DFT results

* ferroelectric orthorhombic (Pca2_1) Hf0.5Zr0.5O2(111) sandwiched between short-circuited Ir(111) electrodes, 6 cation planes thick, ordered alloy, fcc Ir strained to fit the film, abrupt single-domain model, polarization counted from cubic fluorite, with 1/2 F added for each outermost cation at its top interface, polarized toward the top interface, at the interface that the polarization points away from: r²SCAN+rVV10 (remark: not checked against measurements) areal density of contacts from the film's Zr to the electrode's Ir 13.3 per nm², shortest length of contacts from the film's Zr to the electrode's Ir 3.06 Å, mean length of contacts from the film's Zr to the electrode's Ir 3.41 Å
* amorphous GeSe2 network, one Xe atom, at the bottleneck of one simulation cell, centered 2.17 Å from the nearest atom of the unperturbed glass, shortest guest–host contact Xe···Se 3.50 Å: rev-vdW-DF2 on r²SCAN+rVV10 geometries (remark: not checked against measurements; a learned potential made the glass; the top is approximate, as no saddle converged) barrier to permeation (highest point of the easiest path through the glass, relative to the free gas) 0.73 eV, barrier to diffusion (highest point of the easiest path through the glass, relative to the lowest site) 1.05 eV
* (-111)-oriented monoclinic ZrO2 after surface hydroxylation (4.5 × 10¹⁴ OH/cm² in bridging sites), surface Zr atom (bonded to 6 O, and to F of the adsorbate; 1.6 Å below the adsorbate-free surface's top heavy atom) beside intact adsorbed CHF3, at a coverage of 0.75/nm²: r²SCAN on r²SCAN+rVV10 geometries Bader charge of Zr (ground state) 2.64 e, Bader charge of Zr (with the core hole, counting its charge) 2.69 e
* a-HfO2 terminated by OH at an areal density of 6.7 nm⁻², band of the bend of OH bonded to two Hf (the 4th highest in wavenumber of 6 such; 2 modes per cell), cell area 1.2 nm²: DFT (PBEsol) (remark: such values missed their lab check in r2SCAN+rVV10; one small patch, and a learned potential made the glass) harmonic wavenumber (intensity-weighted mean) 716 cm-1